Simulation summary

Gd3Nb2B10 (P6/mmm); PBE; volume 11 Å³ per atom
CaNiSb (P213); PBE; heat of formation -0.6 eV/atom
Sc5Mg3Ni2Cd2 (F-43m); r2SCAN; calculated density 4.32 g/cm^3; energy above the convex hull of competing phases -8 meV per atom; atomisation energy per atom 3.35 eV/atom; DOS at the Fermi level 0.61 per eV per atom
NiAs-type CoSb; r2SCAN; calculated density 9.08 g/cm^3; vs experiment: density = 8.8 g/cm³ (hexagonal, 298 K)
TiF4 (I41/amd), spin-unpolarized; r2SCAN+rVV10; volume 10 Å³ per atom
CuI (P3m1); r2SCAN+D3; calculated density 6.05 g/cm^3; vs experiment: CuI (marshite, sphalerite type, F-43m): density = 5.71 g/cm³ (299 K, X-ray diffraction)
LiScTe2 (R-3m); r2SCAN with spin-orbit coupling; ΔE_valley (VBM, r2SCAN) 0.000 meV
TaMo2B2 (Pmmn), spin-unpolarized; PBE; heat of formation -0.5 eV/atom
InHfTaO6 (P21); PBE; heat of formation -2.7 eV/atom
Ac2NiHfO6 (P21/c); r2SCAN; net magnetic moment μ 0.0 μB/atom
Li4RaBaTe4 (Cmmm); HSEsol; heat of formation -1.5 eV/atom
ThOCl2 (P63/mmc); rev-vdW-DF2; volume 23 Å³ per atom